Calculated properties

wurtzite AlN, Ga_Al-V_Al pair, charge -1, spin 1, about C1 symmetry, nucleus: Al with 4 N at 1.86 to 1.89 Å, 3.8 Å from the atom with the most spin, mean of 2 alike by HSE -> quadrupole coupling eQVzz/h of ²⁷Al 3.01 MHz, field-gradient asymmetry η 0.78, net spin on the atom (in its Voronoi cell) 0.001 electrons, net s spin on the atom (in its PAW sphere) -0.003 electrons, net p spin on the atom (in its PAW sphere) -0.005 electrons, net d spin on the atom (in its PAW sphere) 0.004 electrons